Computed values

Fe on Si's site in diamond cubic Si (Fd-3m) (charge -1, spin 5/2, about Td symmetry, nucleus: Si with 4 Si at 2.35 to 2.36 Å, 5.94 Å from the atom with the most spin, mean of 12 alike) was studied in HSE (remark: the isotropic part lacks core polarization), where its isotropic ²⁹Si hyperfine coupling a equals -3.13 MHz and its axial ²⁹Si hyperfine coupling b (A∥ = a + 2b) equals -0.49 MHz.

the Ag–Tl pair (neutral atoms, isolated) (spin treatment: unrestricted, state: lowest found) was studied in scalar-relativistic r²SCAN, where its net number of unpaired spins (0.4 Å apart) equals 0.00, its net number of unpaired spins (0.45 Å apart) equals 0.00, its net number of unpaired spins (0.5 Å apart) equals 2, its net number of unpaired spins (0.6 Å apart) equals 2, its net number of unpaired spins (0.7 Å apart) equals 2 and its net number of unpaired spins (0.8 Å apart) equals 2.

Si2H6 adsorbed on H-terminated 4H-SiC(0001), with one H on each top Si atom (not dissociated, surface concentration 1.02E14 cm-2) was studied in HSE06-D3//r²SCAN+rVV10 (remark: not checked against measurements), where its adsorption energy (negative if bound) equals -0.33 eV.

gaseous Co(CO)(PH3) (name: carbonyl(phosphine)cobalt) was studied in ωB97M-V//ωB97X-D3(BJ) (remark: not checked against measurements), where its adiabatic ionization energy equals 5.89 eV.

Within r²SCAN+rVV10, the band of the O-H stretch of OH bonded to Ga and In (2 modes per cell) on a-InGaZnO4 terminated by OH at an areal density of 6.9 nm⁻² (computational cell 1.2 nm² in area) (remark: such values missed their lab check in r2SCAN+rVV10; one small patch, and a learned potential made the glass) is found to have a harmonic wavenumber of the band's lowest mode of 3771 cm-1, a harmonic wavenumber of the band's highest mode of 3804 cm-1, a harmonic wavenumber (as seen by a field normal to the surface) of 3793 cm-1 and a harmonic wavenumber (as seen by a field parallel to the surface) of 3781 cm-1.

gaseous CoMe(CO) (name: carbonyl(methyl)cobalt) was studied in ωB97M-V//ωB97X-D3(BJ) (remark: spin-contaminated), where its change in the anion's energy on relaxing from the neutral's geometry equals -0.23 eV.

Within RPBE, Rh/Ru(0001) (single adatom) (unreacted with the surface) (remark: the same calculation in r2SCAN+rVV10 missed its lab check) is found to have a binding energy against the free atom (positive if bound) of 4.37 eV.

Within harmonic transition-state theory on rev-vdW-DF2, the reaction Ir(C2H4)2(Cp)* → Ir(cyclo[CCHCHCHCH])(C2H4)2* + H* on Ir(211) precovered with 5.5 H per nm² (slab area 1.82 × 10⁻¹⁴ cm² per cell) (remark: this method missed its lab check on clean surfaces' barriers; may be too fast, as any rise to the separated fragments isn't counted) is found to have a log10 of the forward rate constant in s⁻¹ (200 °C) of 5.0, a log10 of the forward rate constant in s⁻¹ (300 °C) of 6.6, a log10 of the forward rate constant in s⁻¹ (400 °C) of 7.7 and a log10 of the reaction probability per collision from the gas (300 °C, if the layer doesn't block it) of 0.0.

Within harmonic transition-state theory on r²SCAN+rVV10//rev-vdW-DF2, the surface reaction CH3CHNC(CH3)NC(CH2)CH3* → CH3C(CH2)NC(CH3)NCCH3* + H* on the Ni-terminated δ-Ni2Si(100) surface (axes b < a < c) (remark: the same calculation in rev-vdW-DF2 missed its lab check on barriers) is found to have a log10 of the forward rate constant in s⁻¹ (200 °C) of 4.8, a log10 of the forward rate constant in s⁻¹ (300 °C) of 6.4, a log10 of the forward rate constant in s⁻¹ (400 °C) of 7.5, a log10 of the backward rate constant in s⁻¹ (300 °C, per site at unit coverages) of 8.5 and a log10 of the reaction probability per collision from the gas (300 °C) of 0.0.

the 6-cation-layer α-Al2O3(10-10) slab (corundum, R-3c) in vacuum (indexed with a = 4.8 Å, b = 4.8 Å, c = 13.0 Å, no adsorbates) was studied in r²SCAN+rVV10 (remark: not checked against measurements), where its mean bond length in cation layer 1 (counted from the surface, mean of both faces) equals 1.786 Å, its mean bond length in cation layer 2 (counted from the surface, mean of both faces) equals 1.889 Å and its mean bond length in cation layer 3 (counted from the surface, mean of both faces) equals 1.883 Å.

Within rev-vdW-DF2, an adlayer of CHC on W(110) (1.14 nm² cell) (remark: a forced packing, past saturation) is found to have a work function (7.9 per nm²) of 4.06 eV and a mean Bader charge per adsorbate (7.9 per nm²) of -1.14 e.

a parallel-plate capacitor of wurtzite-type Al0.67Sc0.33N(0001) with both Al(111) plates grounded (8 cation planes thick, ordered alloy with zigzag chains of the rarer cation, fcc Al strained to fit the film, abrupt single-domain model, with 2/3 N added for each outermost cation at its top interface, at the top electrode) was studied in PBEsol with a finer k-mesh on r²SCAN+rVV10 geometries (remark: the same calculation in r2SCAN+rVV10 missed its lab check; an electrode reconstructed; includes any change in the interface's bonding), where its change in the electron barrier on polarization switching (pointing away from the electrode minus toward it) equals -0.01 eV.

Within TASK, interstitial H near the interface of Al2O3 on GaN(0001) (5.1 Å into the amorphous Al2O3 from interface 1, the Ga face, (0001), of GaN against Al2O3, bonded to 1 O at charge +1, bonded to 1 Al at charge -1) (remark: one site in one model; a metastable level in HSE06; the H stays a proton, with its electrons on the stack's own atoms; the same calculation in HSE06 missed its lab check) is found to have a transition level above valence band of GaN (0/-1) of 0.58 eV.

B2 GaIr was studied in GGA-PBEsol, where its lattice constant a equals 3.020 Å. As measured, it has a = 3.004 Å (CsCl type).

The reaction O-[C4H12NSi]* + Ru(EtCp)(NC4H4) → O-Ru(NC4H4)* + [C4H12NSi]EtCp (Ru(EtCp)(NC4H4) = (ethylcyclopentadienyl)(pyrrolyl)ruthenium) at a full inhibitor layer of bis(dimethylamino)dimethylsilane (bound by SiMe2(NMe2)2 + H* → SiC4H12N* + C2H7N; 0.7 per nm²) on methyl-functionalized amorphous SiO2 (model of SiOCH) with 2.8 Si-CH3/nm² and 1.4 OH/nm² (10 Pa gas pressure, 1.45 nm² cell) was studied in transition-state theory on rev-vdW-DF2//r²SCAN+rVV10 (remark: not checked against measurements; a higher saddle may lie on the way; no saddle was found; one patch of a glass that a learned potential made; the products lie above the transition state; the slab may have a lower form; with estimated vibrations), where its log10 of the net rate per site in s⁻¹, ignoring competing reactions (150 °C) equals -38.6, its log10 of the net rate per site in s⁻¹, ignoring competing reactions (250 °C) equals -30.3 and its log10 of the net rate per site in s⁻¹, ignoring competing reactions (350 °C) equals -24.7.

An O atom (bonded to 2 In and 1 Zn; to 2 In and 2 Zn without the defect; 2.22 Å from the defect) at an O vacancy (charge +2; the missing O was bonded to 4 In; nearest metals In at 1.8 Å, In at 2.2 Å, In at 2.2 Å, In at 2.8 Å and In at 3.6 Å) in amorphous 5:1:6 indium-gallium-zinc oxide was studied in r²SCAN (remark: not checked against measurements; a learned potential made the glass; includes a lasting rearrangement of the glass; without the cell's charged background, about 0.2 eV higher per unit of positive charge; with the core hole its sign may differ), where its initial-state O 1s binding-energy shift (relative to its element's mean in the defect-free film) equals 0.03 eV and its initial-state O 1s binding-energy shift (relative to the same atom without the defect) equals -0.07 eV.

Within r²SCAN, Co(i) diffusion in hexagonal La2O3 (path: the lowest for long-range travel within one plane, charge 0) (remark: a rival form or path lies close; the supercell may bias an open shell's anisotropy; not checked against measurements) is found to have a slope of the migration barrier with tensile biaxial strain in the (001) plane of 151 meV/%, a slope of the migration barrier with tensile strain under uniaxial stress along [100] (minimum over orientations) of 7 meV/% and a slope of the migration barrier with tensile strain under uniaxial stress along [100] (maximum over orientations) of 66 meV/%.

Cu(hfac)(cod) adsorbed on Al-terminated θ-CuAl2(001) (cod: 1,5-cyclooctadiene, hfac: hexafluoroacetylacetonate) was studied in detailed balance with unit sticking on optB88-vdW//rev-vdW-DF2 (remark: the same calculation in rev-vdW-DF2 missed its lab check on binding energies; a bond is so stretched that an adsorbate may be little more than its pieces; some starts fell apart, so it may be short-lived), where its log10 of the desorption rate constant in s⁻¹ (200 °C) equals -17.0, its log10 of the desorption rate constant in s⁻¹ (300 °C) equals -10.7 and its log10 of the desorption rate constant in s⁻¹ (400 °C) equals -6.3.

An O atom (bonded to 3 Ga at 1.86 to 1.88 Å) in amorphous Ga2O3 (defect-free, quenched sample 3) was studied in HSE06 on r²SCAN geometries (remark: such values missed their lab check; a learned potential made the glass), where its quadrupole coupling C_Q of ¹⁷O equals 6.63 MHz.

Within LAK ΔSCF on r²SCAN geometries, a W atom (bonded to 2 O at 2.10 to 2.33 Å and 8 W at 2.70 to 3.29 Å; in the electrode's outer plane) in a stack of amorphous HfO2 between W(110) electrodes (remark: atoms' shifts narrowly missed their lab check; one small model of the interface; the stack has a lower, rebuilt form) is found to have a core-level W 4f7/2 binding energy (from the Fermi level, calibrated to one measured line) of 31.58 eV and a core-level W 4f binding-energy shift (relative to the mean line inside the electrode) of 0.42 eV.

A Zn atom (bonded to 4 O at 1.92 to 2.05 Å) in amorphous 2:2:1 indium-gallium-zinc oxide (quenched, defect-free, sample ID 7) was studied in LAK on r²SCAN geometries (remark: such values missed their lab check; a learned potential made the glass; the sign means little, as η is near 1), where its quadrupole coupling C_Q of ⁶⁷Zn equals -21.7 MHz.

Within r²SCAN on HSE06 geometries, calcium replacing indium (CaIn) in bixbyite In2O3 (Ia-3) (charge +1, spin 1, on the In site with 6 O at a mean 2.18 Å, about Ci symmetry, nucleus: O with 2 In at 2.15 to 2.23 Å and 1 Ca at 2.37 Å, with the most spin, mean of 2 alike) (remark: a lower, rearranged state exists) is found to have a quadrupole coupling eQVzz/h of ¹⁷O of -10.9 MHz and a net spin on the atom (in its Voronoi cell) of 0.630 electrons.

Within scalar-relativistic Hartree-Fock, an isolated pair of neutral S atoms (lowest electronic state found, relative to the separate atoms) (remark: not checked against measurements) is found to have an interaction energy (1.6 Å apart) of -0.177 eV and an interaction energy (1.8 Å apart) of -2.160 eV.

Within HSE06//r²SCAN+rVV10, Ge(100)-p(2×2) + 6.3 F/nm², adsorbed on the bare buckled-dimer surface (periodic surface cell, 1.28 nm² in area) (remark: r2SCAN+rVV10 missed its lab check on level shifts) is found to have a shift of the vacuum level from the unmodified surface (against the potential deep in the slab) of 2.40 eV.

gaseous SnI3 (name: tin triiodide) was studied in ωB97M-V//ωB97X-D3(BJ), where its change in the cation's energy on relaxing from the neutral's geometry equals -0.71 eV and its change in the anion's energy on relaxing from the neutral's geometry equals -0.75 eV.

Within CCSD(T)//ωB97X-D3(BJ), the gas-phase dissociative ionization e⁻ + TiEt → Ti + C2H5⁺ + 2 e⁻ (remark: not checked against measurements; a ground state's spin is unsure) is found to have a thermochemical threshold energy at 0 K of 9.85 eV.

Within r²SCAN, AgAlLi2 (F-43m) (remark: not checked against measurements) is found to have an electron-phonon coupling constant λ of 0.371, a transport electron-phonon coupling constant λ_tr of 0.375 and a logarithmic average phonon energy ω_log of 19.5 meV.

Silicon in an interstitial position (Si(i)) in CTa (Fm-3m) was studied in r²SCAN (remark: not checked against measurements), where its solution energy (against bulk Si) equals 7.43 eV.

Ni migration by the interstitial mechanism in WN (Pm-3m) was studied in HSE06 on r²SCAN geometries (remark: not checked against measurements; a lower path may be missing; a hybrid on so coarse a k-mesh is unreliable in a metal), where its migration barrier (in all three dimensions) equals 7.23 eV.

Within r²SCAN+rVV10//rev-vdW-DF2, CH3CH(CH3)CH3 adsorbed on Al/Co-terminated CoAl(110) (remark: the same calculation in rev-vdW-DF2 missed its lab check; the slab's lower magnetic state isn't used) is found to have an adsorption energy (negative if bound) of -0.54 eV and a formation energy (against CH4(g) and H2(g)) of 1.61 eV.

Within CCSD(T)//ωB97X-D3(BJ), the gas-phase dissociative ionization e⁻ + n-C6H14 → nBu + C2H5⁺ + 2 e⁻ (parent molecule: hexane) is found to have a thermochemical threshold energy at 0 K of 11.83 eV.

Within GGA-PBEsol, Rh4 adsorbed on single-layer 1T-PtSe2 (unreacted with the surface) (remark: the same calculation in r2SCAN+rVV10 missed its lab check; rests on an intact structure that is metastable against reacting with the surface; the flat form isn't level) is found to have an energy of the heaped or upright form less the flat-lying form of -0.46 eV.